At the HSE06 hybrid DFT level, InK3O9Pu2 (space group P-3m1, No. 164) shows a calculated band gap of 2.37 eV.